h-boron nitride (P63/mmc), Be-Be pair (Be_B–Be_B), at the measured lattice, charge 0, spin 1, about C1 symmetry, nucleus: B with 3 N at 1.40 to 1.47 Å, 3.13 Å from the atom with the most spin | hybrid DFT (HSE06) (remark: in a test radical the isotropic part was over 25% off the all-electron value) | principal ¹¹B hyperfine coupling constant of smallest magnitude: -8.05 MHz | middle ¹¹B hyperfine tensor eigenvalue (ordered by magnitude): -11.6 MHz | principal ¹¹B hyperfine coupling constant with the largest absolute value: -15.2 MHz | core contribution to A_iso(¹¹B): 1.90 MHz
sinoite (disilicon dinitride oxide), B-B pair (B_Si–B_Si), charge -1, spin 1/2, about C1 symmetry, nucleus: B with 1 O at 1.47 Å and 3 N at 1.55 to 1.69 Å, part of the defect, 1.69 Å from the atom with the most spin | hybrid DFT (HSE06) (remark: in a test radical the isotropic part was over 25% off the all-electron value) | principal ¹¹B hyperfine coupling constant of smallest magnitude: -12.3 MHz | middle ¹¹B hyperfine tensor eigenvalue (ordered by magnitude): -17.9 MHz | principal ¹¹B hyperfine coupling constant with the largest absolute value: -19.0 MHz | core contribution to A_iso(¹¹B): 1.90 MHz